DFT results

| Compound | System | Method | Remark | Gallium-71 quadrupolar coupling C_Q [MHz] |
|---|---|---|---|---|
| amorphous InGaZnO4 of low density (5.24 g/cm³) | Ga atom (bonded to 4 O at 1.81 to 1.87 Å), defect-free, quenched sample 6 | HSE06 on r2SCAN geometries | such values missed their lab check; a learned potential made the glass | -12.8 |
| amorphous form of Ga2O3 | Ga atom (bonded to 4 O at 1.81 to 1.86 Å) (the lower in coupling of 2 such), melt-quench model no. 4, without defects | HSE06 on r2SCAN geometries | such values missed their lab check; a learned potential made the glass | 8.0 |